DFT results

We ran r²SCAN on the (100) surface of Cd5SSe4 [Immm] (5.9 Å film) and found that its surface energy σ is 0.75 J/m². We ran HISS on the (100) surface of Cu2NiAsS4 [I-42m] (5.2 Å film) (remark: doubtful: it includes the strain energy of another functional's geometry) and found that its surface energy σ is 0.30 J/m².